Calculated properties

Pca21-phase HfO2 with Ce on 12.5% of cation sites, the Ce dopants taking adjacent cation planes normal to the polar phase's c axis in succession, Hf28Ce4O64 cell relaxed to zero stress, spatially uniform P reversal passing through the tetragonal configuration; r2SCAN+rVV10; volume per cation site at the transition state 34.05 Å³; computed energy band gap (at the transition state) 2.5 eV
tetragonal (P42/nmc) ZrO2 with Gd on 12.5% of the cation sites and Nb on 12.5% of the cation sites, stress-free, one quasi-random Zr24Gd4Nb4O64 cell; r2SCAN+rVV10; volume per cation site 34.27 Å³
Pca21-phase ZrO2 with scandium on 6.25% of its cation sites, 1.56% of its O sites vacant to compensate and a further 1.56% vacant without compensation, stress-free, one Zr30Sc2O62 SQS, most favourable unconstrained ferroelectric reversal path identified in a cell of 32 f.u.; r2SCAN+rVV10; volume per cation site at the transition state 33.79 Å³; computed energy band gap (at the transition state) 1.6 eV
layered hexagonal GaN doped with 50 cat% Sc, held flat, pinned to the wurtzite polymorph's (0001) surface mesh, biaxial in-plane strain of -3%, cation disorder from a single Ga24Sc24N48 SQS; r2SCAN+rVV10; volume per cation site 22.74 Å³; unit-cell c/a ratio 1.486; average in-plane stress (positive = tensile, negative = compressive) -33.2 GPa
wurtzite AlN with In on 33.3% of the cation sites, (0001) film at -2% biaxial strain, one quasi-random Al32In16N48 cell, uniform polarization reversal through the layered hexagonal structure; r2SCAN+rVV10; volume per cation site at the transition state 23.29 Å³; saddle-point c/a ratio 1.677; computed energy band gap (at the transition state) 2.1 eV
monoclinic HfO2 (P21/c) alloyed with Si at 6.25% of the metal sites, polar-phase (001) in-plane lattice, ε∥ = 0%, this phase in its lowest-energy epitaxial orientation, single quasirandom Hf30Si2O64 supercell; r2SCAN+rVV10; volume per cation site 33.45 Å³; average in-plane stress (positive = tensile, negative = compressive) -6.4 GPa
polar orthorhombic (Pca21) ZrO2 with La on 6.25% of the cation sites, compensating vacancies on 1.56% of the O sites and uncompensated vacancies on 1.56% of the O sites, stress-free, one quasi-random Zr30La2O62 cell, uniform polarization reversal with oxygen crossing the cation planes, through Pbcm; r2SCAN+rVV10 (remark: an electronic state is unsure); volume per cation site at the transition state 33.70 Å³
wurtzite-type AlN with gadolinium substituted on 16.7% of the cation sites, (0001)-oriented film at -1% epitaxial strain, biaxial, one Al40Gd8N48 special quasirandom structure, uniform switching through the hexagonal layered (h-BN-type) phase; r2SCAN+rVV10 (remark: 4f levels left out); volume per cation site at the transition state 21.54 Å³; saddle-point c/a ratio 1.525; computed energy band gap (at the transition state) 2.7 eV
Ti-substituted Pca2₁ ZrO2, 6.25% of cation sites, 0% biaxially strained (111) film, disorder represented by a single Zr30Ti2O64 SQS, concerted polarization flip via Pbcm as the oxygens pass between cations from one side of their plane to the other; r2SCAN+rVV10; volume per cation site at the transition state 33.02 Å³; computed energy band gap (at the transition state) 3.5 eV
barium-doped ZrO2 in the polar Pca2_1 phase, Ba on 3.12% of cation sites with compensating V_O on 1.56% of O sites, (001) film, biaxial strain ε = -1%, one quasi-random cation arrangement in a Zr31BaO63 cell; r2SCAN+rVV10; volume per cation site 33.75 Å³; mean polar displacement of the anions from their fluorite sites 0.301 Å; average in-plane stress (positive = tensile, negative = compressive) -4.3 GPa
polar orthorhombic (Pca21) ZrO2 with La on 3.12% of the cation sites and Cl on 1.56% of the anion sites, stress-free, one quasi-random Zr31LaO63Cl cell; r2SCAN+rVV10; volume per cation site 34.56 Å³; mean polar displacement of the anions from their fluorite sites 0.294 Å
Te-substituted Pca2₁ HfO2, 12.5% of cation sites, stress-free, one Hf28Te4O64 SQS, most favourable unconstrained ferroelectric reversal path identified in a cell of 32 f.u.; r2SCAN+rVV10; volume per cation site at the transition state 33.92 Å³; computed energy band gap (at the transition state) 3.5 eV
layered hexagonal GaN, held flat, epitaxially strained to the (0001) plane of the wurtzite phase at 0% biaxial strain; r2SCAN+rVV10; volume per cation site 22.08 Å³; unit-cell c/a ratio 1.590; average in-plane stress (positive = tensile, negative = compressive) -19.5 GPa
zinc blende GaN with O on 12.5% of the anion sites and compensating vacancies on 4.17% of the cation sites, stress-free, Ga46N42O6 cell; r2SCAN+rVV10; volume per cation site 22.54 Å³
Mg and Ti co-doped wurtzite AlN (8.33% and 8.33% of cation sites, respectively), stress-free, one Al40Mg4Ti4N48 SQS, most favourable unconstrained ferroelectric reversal path identified in a cell of 48 f.u.; r2SCAN+rVV10; volume per cation site at the transition state 21.74 Å³; saddle-point c/a ratio 1.595; computed energy band gap (at the transition state) 2.2 eV
Sc-doped wurtzite GaN with Sc on 16.7% of cation sites, filling adjacent (0001) planes one after another, mechanically free, Ga40Sc8N48 cell, lowest of the unconstrained pathways found for reversing the polarization of 48 formula units; r2SCAN+rVV10; volume per cation site at the transition state 24.13 Å³; saddle-point c/a ratio 1.643; computed energy band gap (at the transition state) 2.4 eV